r2SCAN predicts that TaMnCoAl in F$\bar{4}$3m has a bulk modulus of 228 GPa.